tetragonal SbY2 (space group P4/nmm), (001) facet, 8.4-Å-thick slab / DFT-LDA / electron work function: 2.95 eV
AcScTeO6 (space group P312) / HISS / effective mass of electrons: 0.51 mₑ
cubic CaCu4In (space group F-43m), neutral antisite Ca on the In sublattice, 24-atom cell, μ_i = μ_i(pure element) / PET-OMat-S (machine-learned potential) / formation energy: 0.57 eV
rhombohedral ClHNiO (space group R3m) / PBEsol+SOC / largest local magnetic moment (spin contribution): 1.500 μ_B / maximum magnitude of the site-projected orbital moment: 0.133 μ_B
rhombohedral CdI2 (space group R-3m) / r²SCAN+D3(BJ) / theoretical E_gap: 2.76 eV; vs observed: CdI2 (phase not stated): band gap = 3.1 eV (bulk)
YTaGe (space group I4/mmm), Nb substituting for Ta, 1 in 10 / optB88-vdW / density of electronic states g(E) within roughly 0.4 eV on either side of the Fermi level: 0.888 states/eV per atom
hexagonal In2PtY6 (space group P-62m) / hybrid DFT (HSE06) / density of electronic states g(E) within roughly 0.4 eV on either side of the Fermi level: 0.992 states/eV per atom
tetragonal Pd9TaZn2 (space group P4/mmm), neutral vacancy on the Pd sublattice (site 4 of 4), 48-atom cell, μ_i = μ_i(pure element) / DFT (PBEsol) / formation energy: 1.97 eV